First-principles data

| Compound | Symmetry | System | Theory | Remark | Result |
|---|---|---|---|---|---|
| rhombohedral Mg-Zn compound Mg$_{5}$Zn (10-10) surface | R32, No. 155 | 4.6 Å thick layer | PBEsol | - | surface energy per unit area 0.83 J/m^2 |
| tetragonal Ti-Cu-Bi compound Ti$_{4}$CuBi$_{2}$ (100) surface | I4/mcm, No. 140 | 10.5 Å thick layer | HSE06 | - | E$_{vac}$ − E$_{F}$ 4.24 eV |
| hexagonal barium aluminum phosphide Ba$_{5}$Al$_{5}$P | P-6m2, No. 187 | Y$_\text{Ba}$ (9-fold site), on 1 of 15 sublattice sites | BEEF-vdW | - | DOS near E$_{F}$ (about ±0.4 eV) 0.450 states/eV per atom |
| cubic Sr-Ca-Pt-Au compound SrCaPtAu | F-43m, No. 216 | - | LDA | without LO-TO splitting | highest phonon wavenumber at q = 0 (without LO–TO splitting) 197 cm⁻¹ |
| rhombohedral ordered Ga$_{0.8}$Al$_{0.2}$P (11-20) surface | R3m, No. 160 | 5.8 Å thick layer | HSEsol | - | electron affinity 4.90 eV |
| tetragonal cerium titanium germanide CeTiGe (100) surface | P4/nmm, No. 129 | 8.0 Å thick layer | PBEsol | - | net magnetic moment μ 0.32 Bohr magnetons per atom |
| Ba2LaNbO6 | C2/m | Lu substituting for La, 1 in 4 | HSE06 | - | calculated largest E$_{g}$ near the Fermi energy 4.576 eV; calculated E$_{gap}$ (HOMO-LUMO) 4.576 eV |
| tetragonal barium palladium nitride BaPdN | P4$_{2}$/mmc, No. 131 | C$_\text{N}$, on 1 of 8 sublattice sites | rev-vdW-DF2 | - | DOS near E$_{F}$ (about ±0.4 eV) 0.421 states/eV per atom |
| hexagonal Ir-Al compound IrAl$_{3}$ | P6$_{3}$/mmc, No. 194 | Co$_\text{Al}$ (11-fold site), doped with 4.17% cobalt | LDA | - | DOS near E$_{F}$ (about ±0.4 eV) 0.219 states/eV per atom |
| trigonal ordered Hf$_{0.5}$Zr$_{0.5}$Sb$_{0.5}$As$_{0.5}$ (11-20) surface | P-3m1, No. 164 | 5.8 Å thick layer | HSE06 | - | DOS near E$_{F}$ (about ±0.2 eV) 0.344 states/eV per atom |
| tetragonal iron thallium sulfide Fe$_{2}$TlS$_{2}$ (100) surface | I4/mmm, No. 139 | 3.6 Å thick layer | r2SCAN | - | surface energy per unit area 0.90 J/m^2 |
| trigonal Mg$_{3}$Pb$_{3}$P$_{2}$TeO$_{14}$ | P321, No. 150 | Si$_\text{P}$, on 1 of 4 sublattice sites | r2SCAN+rVV10 | - | M$_{tot}$ per cell 1 μB; maximum spin magnetic moment on a single atom 0.127 μB |
| triclinic La-Fe-Al compound LaFeAl$_{11}$ | P-1, No. 2 | neutral V$_\text{Al}$ (next to 10 Al), supercell size: 26 atoms, reference: pure elements | r2SCAN-L | doubtful: it includes the strain energy of another functional's geometry | defect formation enthalpy ΔH$_{f}$ 0.19 eV |
| orthorhombic Ti$_{2}$VSi$_{2}$Ge (010) surface | Cmmm, No. 65 | 10.7 Å thick layer | r2SCAN+rVV10 | - | DOS near E$_{F}$ (about ±0.2 eV) 0.563 states/eV per atom |
| MgBe2P2 | P-3m1 | (11-20) surface, 9.1 Å film | HSEsol | - | VBM depth below vacuum 5.22 eV |
| rhombohedral lanthanum niobium oxide La$_{6}$NbO$_{12}$ (10-11) surface | R-3, No. 148 | 13.2 Å thick layer | PBEsol | - | surface energy per unit area 0.96 J/m^2 |
| orthorhombic strontium palladium antimonide Sr$_{3}$Pd$_{4}$Sb$_{4}$ | Immm, No. 71 | neutral V$_\text{Pd}$ (3-fold site), supercell size: 33 atoms | PBEsol | - | DOS near E$_{F}$ (about ±0.4 eV) 0.484 states/eV per atom |
| tetragonal Mg-Sn compound Mg$_{7}$Sn (100) surface | I4/mmm, No. 139 | 11.2 Å thick layer | r2SCAN | doubtful | DOS near E$_{F}$ (about ±0.2 eV) 0.445 states/eV per atom |
| SrCaRh2Ge2 | P4mm | Cd substituting for Ca, 1 in 4 | r2SCAN+D3(BJ)-ATM+SOC | - | substitution energy E$_{sub}$ 1.20 eV |
| cubic hafnium ruthenium carbide Hf$_{2}$Ru$_{6}$C | Fm-3m, No. 225 | neutral V$_\text{Ru}$, supercell size: 36 atoms, reference: pure elements | TM | doubtful: it includes the strain energy of another functional's geometry | defect formation enthalpy ΔH$_{f}$ 2.46 eV |
| tetragonal Eu-Zn-Sn compound EuZn$_{2}$Sn$_{2}$ | P4/nmm, No. 129 | - | r2SCAN | - | V/N 23.6 Å^3/atom |
| trigonal strontium osmium oxide Sr$_{2}$OsO$_{6}$ | P-3, No. 147 | Y$_\text{Sr}$, on 1 of 6 sublattice sites | r2SCAN | - | unit cell dimension a 5.483 Å; lattice constant c 4.356 Å; avg. dopant–NN distance (12 neighbors) 2.745 Å; volume change per atom -0.885 % |
| rhombohedral platinum palladium telluride PtPd$_{2}$Te$_{6}$ | R-3, No. 148 | - | PET-MAD-S 1.6 (machine-learned potential) | - | lowest Γ-point phonon frequency excluding acoustic modes (imaginary reported as negative) 78.08 cm⁻¹ |
| trigonal Y-Cu-Ga-Al compound Y$_{3}$CuGa$_{2}$Al$_{3}$ | P31m, No. 157 | neutral Y$_\text{Ga}$, supercell size: 27 atoms, reference: pure elements | PET-OMat-S (machine-learned potential) | - | defect formation enthalpy ΔH$_{f}$ 3.53 eV |
| tetragonal copper molybdenum selenide Cu$_{2}$MoSe$_{4}$ | I-42m, No. 121 | - | rVV10 | - | electron band mass 1.15 m0 |
| monoclinic ordered InP$_{0.125}$As$_{0.875}$ | Cm, No. 8 | Se$_\text{As}$ (site 4 of 7), on 1 of 21 sublattice sites | LDA | doubtful: it includes the strain energy of another functional's geometry | substitution energy E$_{sub}$ -0.15 eV |
| Mg-Y-Sc compound MgY$_{2}$Sc | - | (110)-oriented film, around 7 Å in thickness | mBEEF | - | E$_{vac}$ − E$_{F}$ 3.05 eV |
| BiSb5SeTe8 | Cm | sheet, 1 layer | LDA | doubtful | VBM depth below vacuum 5.16 eV |
| hexagonal Ho-Cd compound HoCd$_{2}$ (11-20) surface | P6/mmm, No. 191 | 4.9 Å thick layer | PBEsol | - | E$_{vac}$ − E$_{F}$ 3.60 eV |
| triclinic Ta-Nb compound Ta$_{8}$Nb$_{5}$ (100) surface | P-1, No. 2 | 5.2 Å thick layer | PBEsol | - | E$_{vac}$ − E$_{F}$ 4.07 eV |
| trigonal Ta$_{5}$Nb$_{5}$C$_{2}$N$_{3}$ | P3m1, No. 156 | Ge$_\text{C}$ (site 1 of 2), doped with 25% germanium | PBEsol | - | DOS near E$_{F}$ (about ±0.4 eV) 0.440 states/eV per atom |
| monoclinic Zr$_{4}$C$_{2}$O | C2/m, No. 12 | - | r2SCAN | - | enthalpy of formation -1.47 eV atom⁻¹ |